First-principles data

La$_{3}$Bi$_{2}$Te$_{3}$ in P4/nmm, #129 / r2SCAN+rVV10 / bulk modulus: 50 GPa
SrW2O6 in Pbcn / r2SCAN+U / formation energy: -2.48 eV/atom
Nd2MnTe7 in Cmcm / r2SCAN+rVV10 (remark: 4f moments left out) / largest atomic moment: 4.20 μB / magnetisation: 0.00 T / size of the spin polarisation at Fermi level: 0.00 % / lead of parallel spins over the best other order: -377 meV per magnetic atom
LuYO$_{3}$ in P6$_{3}$cm, #185, temperature: 300 / r2SCAN meta-GGA / lattice thermal conductivity along c at 300 K by the Boltzmann equation in r2SCAN: 5.46 W/(m K)
TiWO$_{4}$ in C2/m, #12 / r2SCAN+rVV10 / density: 7.71 g/cm³ / energy above competing phases: 26 meV/atom / cohesive energy: 6.86 eV/atom / states at Fermi level: 0.27 per eV per atom
K$_{5}$Li$_{2}$Sr$_{2}$Te$_{3}$ in P-3m1, #164 / GGA-PBEsol / volume: 46.5 Å³/atom
Ge$_{9}$Si in I-4, #82 / r2SCAN meta-GGA / density: 5.03 g/cm³ / energy above competing phases: 3 meV/atom / cohesive energy: 3.96 eV/atom
stannite-type CuZn$_{2}$GaSe$_{4}$ / r2SCAN's bands fitted to HSE06's (with spin-orbit coupling) / band gap of the bands used, in HSE06 with spin-orbit coupling: 1.73 eV